{"compound": "rubidium rhodium fluoride Rb6RhF12", "space_group": "P-1", "method": "DFT-r2SCAN", "electron density of states mass [m_e]": 18, "effective density of conduction states at 300 K [per cm³]": 2e+21, "distance to the next conduction band of its spin [eV]": 0.00, "distance to the conduction bottom of the other spin [eV]": 0.04, "hole density of states mass [m_e]": 22, "effective density of valence states at 300 K [per cm³]": 2.6e+21}
{"compound": "rubidium cobalt chloride Rb6Co3Cl14", "space_group": "P1", "method": "r2SCAN+U+rVV10", "electron density of states mass [m_e]": 8.4, "effective density of conduction states at 300 K [per cm³]": 6.2e+20, "distance to the next conduction band of its spin [eV]": 0.36, "distance to the conduction bottom of the other spin [eV]": 3.43, "hole mass [m_e]": 17, "hole density of states mass [m_e]": 9.1}
{"compound": "potassium thallium osmium chloride KTlOsCl6", "space_group": "C2", "method": "r2SCAN+rVV10", "electron density of states mass [m_e]": 8.1, "effective density of conduction states at 300 K [per cm³]": 5.8e+20, "distance to the next conduction band of its spin [eV]": 0.04, "hole mass [m_e]": 6.3, "hole density of states mass [m_e]": 7.4, "effective density of valence states at 300 K [per cm³]": 5.1e+20}
{"compound": "rubidium sodium chromium fluoride RbNa2CrF8", "space_group": "P-1", "method": "r2SCAN+U", "electron density of states mass [m_e]": 18, "effective density of conduction states at 300 K [per cm³]": 1.9e+21, "distance to the next conduction band of its spin [eV]": 0.00, "distance to the conduction bottom of the other spin [eV]": 0.27, "hole mass [m_e]": 11, "hole density of states mass [m_e]": 6.0}